First-principles data

Al,Gd-codoped polar orthorhombic (Pca2_1) Hf0.5Zr0.5O2 with Al on 6.25% and Gd on 6.25% of the cation sites and compensating vacancies on 3.12% of the O sites, no applied stress, random alloy modelled by one Hf14Zr14Al2Gd2O62 SQS, single-domain, axis convention: 1 the longest axis, 3 parallel to P on the fluorite-referenced branch / DFT (LDA) (remark: not checked against measurements; functionals disagree widely) / substrate-clamped piezoelectric response d33,f along c: -15.26 pm/V
wurtzite AlN with Zr on 6.25% of the cation sites and compensating vacancies on 2.08% of the cation sites, (0001) film at -1% biaxial strain, one quasi-random Al44Zr3N48 cell, single domain / DFT (LDA) (remark: the same calculation in r2SCAN+rVV10 missed its lab check) / d33,f along the film normal: 6.50 pm/V
wurtzite ZnO with Mg on 33.3% of the cation sites, (0001) film at +1% biaxial strain, one quasi-random Zn32Mg16O48 cell, single domain / r2SCAN+rVV10 (remark: this method missed its lab check) / d33,f along the film normal: 9.47 pm/V
polar Pca2₁ phase of ZrO2 with 12.5 cat.% La and compensating vacancies on 3.12% of O sites, (001)-oriented film, ε = 0% (biaxial), one Zr28La4O62 special quasirandom structure, monodomain, x1 along the long cell axis, x3 along P referenced to fluorite / DFT-PBEsol (remark: not checked against measurements; the polar phase is strongly distorted) / d33,f along the film normal: -0.50 pm/V
wurtzite Al0.75Sc0.25N doped with 16.7% Ga on the cation sites, film orientation (0001), +2% biaxial strain, single quasi-random Al28Sc12Ga8N48 supercell, mono-domain / DFT (r2SCAN) (remark: the same calculation in r2SCAN+rVV10 missed its lab check) / d33,f along the film normal: 11.62 pm/V
wurtzite GaN with B on 16.7% of the cation sites, (0001) film at +1% biaxial strain, one quasi-random Ga40B8N48 cell, single domain / DFT (r2SCAN) (remark: the same calculation in r2SCAN+rVV10 missed its lab check; linear only in small strains; functionals disagree widely) / d33,f along the film normal: 0.02 pm/V
polar orthorhombic (Pca21) Hf0.5Zr0.5O2 with Ga on 6.25% of the cation sites and compensating vacancies on 1.56% of the O sites, (111) film at -1% biaxial strain, one quasi-random Hf15Zr15Ga2O63 cell, single domain, axis 1 the long one and 3 along the polarization as counted from fluorite / DFT (r2SCAN) (remark: not checked against measurements) / d33,f along the film normal: -9.34 pm/V
wurtzite Al0.67Sc0.33N with La on 8.33% of the cation sites, (0001) film at -2% biaxial strain, one quasi-random Al28Sc16La4N48 cell, single domain / r2SCAN+rVV10 (remark: this method missed its lab check) / d33,f along the film normal: 7.98 pm/V
wurtzite GaN doped with 8.33% Gd on the cation sites, film orientation (0001), -2% biaxial strain, single quasi-random Ga44Gd4N48 supercell, mono-domain / DFT-PBEsol (remark: the same calculation in r2SCAN+rVV10 missed its lab check) / d33,f along the film normal: 1.89 pm/V
zinc- and silicon-codoped wurtzite GaN, with 16.7% and 16.7% of cation sites occupied, respectively, film orientation (0001), 0% biaxial strain, single quasi-random Ga32Zn8Si8N48 supercell, mono-domain / r2SCAN+rVV10 (remark: this method missed its lab check) / d33,f along the film normal: 1.88 pm/V
zinc- and zirconium-codoped wurtzite AlN, with 8.33% and 8.33% of cation sites occupied, respectively, film orientation (0001), -3% biaxial strain, single quasi-random Al40Zn4Zr4N48 supercell, mono-domain / DFT (LDA) (remark: the same calculation in r2SCAN+rVV10 missed its lab check) / d33,f along the film normal: 3.54 pm/V
polar Pca2₁ phase of Hf0.5Zr0.5O2 with 6.25 cat.% Mg and compensating vacancies on 3.12% of O sites, (001)-oriented film, ε = -2% (biaxial), one Hf15Zr15Mg2O62 special quasirandom structure, monodomain, x1 along the long cell axis, x3 along P referenced to fluorite / DFT (r2SCAN) (remark: not checked against measurements) / d33,f along the film normal: 0.50 pm/V
wurtzite GaN with Lu on 16.7% of the cation sites, (0001) film at 0% biaxial strain, one quasi-random Ga40Lu8N48 cell, single domain / r2SCAN+rVV10 (remark: this method missed its lab check) / d33,f along the film normal: 4.25 pm/V
polar Pca2₁ phase of HfO2 with 3.12 cat.% Ba and compensating vacancies on 1.56% of O sites, (001)-oriented film, ε = +2% (biaxial), one Hf31BaO63 special quasirandom structure, monodomain, x1 along the long cell axis, x3 along P referenced to fluorite / r2SCAN+rVV10 (remark: not checked against measurements) / d33,f along the film normal: -6.07 pm/V
wurtzite Al0.67Sc0.33N doped with 16.7% B on the cation sites, film orientation (0001), +1% biaxial strain, single quasi-random Al24Sc16B8N48 supercell, mono-domain / DFT-PBEsol (remark: the same calculation in r2SCAN+rVV10 missed its lab check) / d33,f along the film normal: 18.06 pm/V
ZrO2 in the polar orthorhombic Pca2_1 structure with Mo replacing 12.5% of the cations and 6.25% of the cation sites left empty for charge compensation, no applied stress, random alloy modelled by one Zr26Mo4O64 SQS, single-domain, axis convention: 1 the longest axis, 3 parallel to P on the fluorite-referenced branch / r2SCAN+rVV10 (remark: not checked against measurements; functionals disagree widely) / substrate-clamped piezoelectric response d33,f along c: -5.18 pm/V
polar orthorhombic (Pca21) ZrO2 with uncompensated vacancies on 1.56% of the O sites, (001) film at +2% biaxial strain, Zr32O63 cell, single domain, axis 1 the long one and 3 along the polarization as counted from fluorite / DFT (LDA) (remark: not checked against measurements) / d33,f along the film normal: -8.12 pm/V
polar Pca2₁ phase of ZrO2 with 3.12 cat.% Be and compensating vacancies on 1.56% of O sites, (001)-oriented film, ε = +2% (biaxial), one Zr31BeO63 special quasirandom structure, monodomain, x1 along the long cell axis, x3 along P referenced to fluorite / DFT (LDA) (remark: not checked against measurements) / d33,f along the film normal: -9.34 pm/V
polar orthorhombic (Pca21) HfO2 with Y on 6.25% of the cation sites and Nb on 6.25% of the cation sites, (001) film at +2% biaxial strain, one quasi-random Hf28Y2Nb2O64 cell, single domain, axis 1 the long one and 3 along the polarization as counted from fluorite / r2SCAN+rVV10 (remark: not checked against measurements) / d33,f along the film normal: -6.16 pm/V
polar Pca2₁ phase of HfO2 with 6.25 cat.% La and compensating vacancies on 1.56% of O sites, (001)-oriented film, ε = +1% (biaxial), one Hf30La2O63 special quasirandom structure, monodomain, x1 along the long cell axis, x3 along P referenced to fluorite / r2SCAN+rVV10 (remark: not checked against measurements) / d33,f along the film normal: -4.91 pm/V
wurtzite GaN with Lu on 8.33% of the cation sites, (0001) film at -1% biaxial strain, one quasi-random Ga44Lu4N48 cell, single domain / DFT (LDA) (remark: the same calculation in r2SCAN+rVV10 missed its lab check) / d33,f along the film normal: 2.34 pm/V
HfO2:Ce (Pca2₁, Ce on 12.5% of cation sites), (001)-oriented film, ε = +2% (biaxial), one Hf28Ce4O64 special quasirandom structure, monodomain, x1 along the long cell axis, x3 along P referenced to fluorite / r2SCAN+rVV10 (remark: not checked against measurements) / d33,f along the film normal: -6.66 pm/V
polar Pca2₁ phase of ZrO2 with 6.25 cat.% Ga and compensating vacancies on 1.56% of O sites, (001)-oriented film, ε = +2% (biaxial), one Zr30Ga2O63 special quasirandom structure, monodomain, x1 along the long cell axis, x3 along P referenced to fluorite / DFT-PBEsol (remark: not checked against measurements) / d33,f along the film normal: -5.46 pm/V
wurtzite Al0.75Sc0.25N doped with 16.7% La on the cation sites, film orientation (0001), -1% biaxial strain, single quasi-random Al28Sc12La8N48 supercell, mono-domain / DFT-PBEsol (remark: the same calculation in r2SCAN+rVV10 missed its lab check) / d33,f along the film normal: 8.80 pm/V
calcium- and hafnium-codoped wurtzite AlN, with 16.7% and 16.7% of cation sites occupied, respectively, film orientation (0001), +1% biaxial strain, single quasi-random Al32Ca8Hf8N48 supercell, mono-domain / r2SCAN+rVV10 (remark: this method missed its lab check) / d33,f along the film normal: 9.57 pm/V
polar Pca2₁ phase of ZrO2 with 6.25 cat.% Y and compensating vacancies on 1.56% of O sites, (001)-oriented film, ε = -3% (biaxial), one Zr30Y2O63 special quasirandom structure, monodomain, x1 along the long cell axis, x3 along P referenced to fluorite / DFT-PBEsol (remark: not checked against measurements; functionals disagree widely) / d33,f along the film normal: -1.27 pm/V
wurtzite AlN with Y on 33.3% of the cation sites, (0001) film at +3% biaxial strain, one quasi-random Al32Y16N48 cell, single domain / DFT-PBEsol (remark: the same calculation in r2SCAN+rVV10 missed its lab check) / d33,f along the film normal: 15.28 pm/V
magnesium- and titanium-codoped wurtzite Al0.67Sc0.33N, with 8.33% and 8.33% of cation sites occupied, respectively, stress-free, Al24Sc16Ti4Mg4N48 SQS supercell, one configuration, monodomain / DFT (r2SCAN) (remark: the same calculation in r2SCAN+rVV10 missed its lab check; functionals disagree widely) / substrate-clamped piezoelectric response d33,f along c: 19.96 pm/V
wurtzite GaN doped with 16.7% Gd on the cation sites, film orientation (0001), +3% biaxial strain, single quasi-random Ga40Gd8N48 supercell, mono-domain / DFT (r2SCAN) (remark: the same calculation in r2SCAN+rVV10 missed its lab check) / d33,f along the film normal: 6.55 pm/V
polar Pca2₁ phase of ZrO2 with 3.12 cat.% Sr and compensating vacancies on 1.56% of O sites, (001)-oriented film, ε = +1% (biaxial), one Zr31SrO63 special quasirandom structure, monodomain, x1 along the long cell axis, x3 along P referenced to fluorite / r2SCAN+rVV10 (remark: not checked against measurements) / d33,f along the film normal: -5.47 pm/V
polar orthorhombic Hf0.5Zr0.5O2 (space group Pca2₁), (111)-oriented film, ε = +1% (biaxial), one Hf16Zr16O64 special quasirandom structure, monodomain, x1 along the long cell axis, x3 along P referenced to fluorite / DFT-PBEsol (remark: not checked against measurements) / d33,f along the film normal: -1.64 pm/V
wurtzite AlN with Y on 16.7% of the cation sites, (0001) film at -1% biaxial strain, one quasi-random Al40Y8N48 cell, single domain / DFT (LDA) (remark: the same calculation in r2SCAN+rVV10 missed its lab check) / d33,f along the film normal: 5.89 pm/V